formula	case	functional	result
protolytic ligand substitution of WCl<sub>6</sub>(g) with CH<sub>3</sub>C(O)OH(g) that produces W(CH<sub>3</sub>C(O)O)Cl<sub>5</sub>(g) and releases HCl(g)	-	ωB97X-D3(BJ)	W-Cl distance (reacting bond in the first reactant) 2.27 Å; W-Cl Mayer bond order (reacting bond in the first reactant) 1.17; Hirshfeld charge on the W in the first reactant 0.57 e; H-O distance (reacting bond in the second reactant) 0.97 Å; H-O Mayer bond order (reacting bond in the second reactant) 0.95
an intermediate of the gas-phase ligand exchange WHCl4 + BH3 → WH2Cl3 + BH2Cl	doublet, with both the old and the new bonds, off the path	ωB97X-V	W-Cl distance (bond that the reaction breaks) 2.38 Å; W-Cl Mayer bond order (bond that the reaction breaks) 0.69; B-H distance (bond that the reaction breaks) 1.30 Å; B-H Mayer bond order (bond that the reaction breaks) 0.50; W-H distance (bond that the reaction forms) 1.89 Å; W-H Mayer bond order (bond that the reaction forms) 0.40
gas-phase metathesis (C5H5)2WH2 + BCl<sub>3</sub> → (C5H5)2WHCl + BHCl<sub>2</sub>	-	ωB97X-D3(BJ)	W-Cl distance (new bond in the first product) 2.45 Å; W-Cl Mayer bond order (new bond in the first product) 0.83; Hirshfeld charge on the W in the first product 0.27 e; B-H distance (new bond in the second product) 1.19 Å; B-H Mayer bond order (new bond in the second product) 0.98; Hirshfeld charge on the B in the second product 0.16 e
homogeneous gas-phase protolytic reaction between WCl<sub>4</sub>I and HI producing WCl<sub>3</sub>I<sub>2</sub> and HCl	-	ωB97X-D3(BJ)	W-Cl distance (reacting bond in the first reactant) 2.30 Å; W-Cl Mayer bond order (reacting bond in the first reactant) 1.10; Hirshfeld charge on the W in the first reactant 0.45 e; H-I distance (reacting bond in the second reactant) 1.61 Å; H-I Mayer bond order (reacting bond in the second reactant) 0.99
WH<sub>3</sub>(O)Cl + SiH<sub>4</sub> → WH<sub>4</sub>(O) + SiH<sub>3</sub>Cl (gas-phase ligand exchange)	-	ωB97X-D3(BJ)	W-Cl distance (reacting bond in the first reactant) 2.27 Å; W-Cl Mayer bond order (reacting bond in the first reactant) 1.09; Hirshfeld charge on the W in the first reactant 0.56 e; Si-H distance (reacting bond in the second reactant) 1.48 Å; Si-H Mayer bond order (reacting bond in the second reactant) 0.96; Hirshfeld charge on the Si in the second reactant 0.29 e
encounter complex for gas-phase conversion of WO<sub>2</sub>(CH<sub>3</sub>)Cl and Al(CH<sub>3</sub>)<sub>3</sub> into WO<sub>2</sub>(CH<sub>3</sub>)<sub>2</sub> and Al(CH<sub>3</sub>)<sub>2</sub>Cl by ligand exchange	singlet	ωB97X-D3(BJ)	W-Cl distance (bond that the reaction breaks) 2.29 Å; W-Cl Mayer bond order (bond that the reaction breaks) 1.10; Al-C distance (bond that the reaction breaks) 2.10 Å; Al-C Mayer bond order (bond that the reaction breaks) 0.62; W-C distance (bond that the reaction forms) 2.51 Å; W-C Mayer bond order (bond that the reaction forms) 0.45